Computed values

* the gas-phase ligand exchange Hf(N(CH3)2)4 + Al(CH3)3 → Hf(N(CH3)2)3(CH3) + Al(N(CH3)2)(CH3)2: PBE0-D3(BJ)//ωB97X-D3(BJ) (remark: not checked against measurements) molar reaction enthalpy Δ_rH at T = 298 K 6.0 kJ/mol
* oxidative insertion of Ru(dmbd)(CO)2 into HBr affording RuH(dmbd)Br(CO)2 in the gas phase, dmbd: 2,3-dimethylbutadiene: PW6B95-D3(BJ)//ωB97X-D3(BJ) (remark: the same calculation in ωB97M-V missed its lab check on transition metals' reaction enthalpies; the path may end in a higher isomer of the product) molar reaction enthalpy Δ_rH at T = 298 K -102.5 kJ/mol